Calculated properties

crystal & symmetry & system & method & result \\
\hline
trigonal Sc₄TiMnPt₆ intermetallic & P-3m1, #164 & with the lattice vectors of Sc₄TiMnNi₆ & BEEF-vdW & DOS within ~0.4 eV of E$_F$ 0.700 states/eV per atom; spin polarization P close to the Fermi level -2.96 %; highest spin magnetic moment among all atomic sites 2.676 μB \\
STa$_4$Te$_7$ & Pm & +4.5% isotropic strain within the (001) plane & TASK & DOS within ~0.4 eV of E$_F$ 0.480 states/eV per atom \\